crystal, space group, case, theory, remark, result, measured
anti-La2O3-type Mg3N2, -, -, r²SCAN+D3(BJ)-ATM, -, theoretical band-gap energy 2.42 eV, "Mg3N2 (anti-bixbyite, Ia-3): band gap = 2.8 eV"
CuMo4Ti5, P4/mmm, -, EAM (force field), -, bulk modulus K 157 GPa, -
Ag3Au8, C2/m, -, EAM (force field), -, bulk modulus K 154 GPa, -
Ge4TaZr5, P4/m, -, GAM, -, formation energy from the elements -0.75 eV/atom, -
Co2PdPt, Pmmm, -, EAM (force field), -, bulk modulus K 222 GPa, -
LiAlS2, I-42d, -, r2SCAN, -, formation energy from the elements -1.50 eV/atom, -
HfS4Se2Ti2, Cm, 4 GPa, r²SCAN+D3(BJ), -, distance from Hf to its farthest first-shell neighbor 2.623 Å; relative volume change -8.142 %, -
GeO6TaY, P312, -, HSE06, -, me* 0.65 m_e, -
Co4Pd3Pt, I4/mmm, -, PBEsol+SOC, -, D(E) averaged from about 0.2 eV below to about 0.2 eV above EF 1.183 states/eV per atom; maximum spin magnetic moment on a single atom 1.840 μB; largest magnitude of the atomic orbital moment μL 0.105 μB, -
AsBaCdNa, P4/nmm, -, PBEsol, without LO-TO splitting, ω_max(Γ) 150 cm^-1, -
BiPSb2, I-42d, -, SCAN+rVV10, doubtful: it includes the strain energy of another functional's geometry, formation energy from the elements 0.26 eV/atom, -
RhTi, P4/mmm, sheared by +3% between the [100] and [001] axes, r2SCAN, -, D(E) averaged from about 0.2 eV below to about 0.2 eV above EF 1.155 states/eV per atom; avg. Fermi velocity vF 3.600 10⁵ m/s; strain energy Es 1.820 meV atom⁻¹; stress in shear 1.456 GPa, -
AlMn5Tl2, I4/mmm, -, PBEsol, not the ground state, volume 14.4 Å3/atom, -
Pb2SnSTeSe, Cm, -, HSE06, doubtful: it includes the strain energy of another functional's geometry, formation energy from the elements -0.44 eV/atom, -
Ga2SeSi, I-42d, -, PBEsol, -, optical extinction coefficient at a wavelength of 193 nm 2.454, -
HgN2V3, P63/mmc, -, SevenNet-0 (machine-learned potential), -, lowest ω_opt(Γ) (< 0 if imaginary) 20.61 cm^-1, -
Al2BaO8Ti2, P-3, -, LAK, -, me* 0.63 m_e, -
FeB-type MnB, Pnma, -0.75% uniaxial strain along [010], PBEsol, -, theoretical band-gap energy 0.00 eV, "unstrained MnB (Pnma): band gap = 0 eV (a metal, no gap)"
Br4Cs2H2S, I4/mmm, -, PBEsol, -, volume 31.1 Å3/atom, -
FIn, -, two-dimensional (2D) nanosheet, rVV10, -, CBM depth below vacuum 3.14 eV, -
Cs3O2S2Ta, Imm2, -, PBEsol, -, ρ_calc 3.943 g/cm3; mean NN distance 2.406 Å; lattice parameter a 6.629 Å; length of lattice vector b 10.86 Å; lattice constant c 7.903 Å; Ta-site bond length averaged over the 2 nearest neighbours 1.820 Å, -
Sr4PSbICl, P-1, P2/m order, PBEsol, -, theoretical band-gap energy 0.94 eV, -
CuHg2GaSe3S, P1, -, MACE-MPA-0 (machine-learned potential), -, "E_rel (reference: Cm ordering, 67% unlike pairs) -10.75 meV atom⁻¹", -
Se5Ta2, Cmmm, -, PBEsol, -, volume 27.6 Å3/atom, -